Computed values

Within HISS, an O vacancy with added SH near the interface of amorphous SiO2 on amorphous InGaZnO4 (1.3 Å into the amorphous InGaZnO4 from interface 1) (remark: one site in one model; a metastable level in HSE06; the glass itself may hold the carrier; the passivant doesn't stay bonded at the defect; includes a wider rearrangement of the stack; the same calculation in HSE06 missed its lab check) is found to have a (+3/+2) charge transition level above the VBM of amorphous InGaZnO4 of 2.88 eV.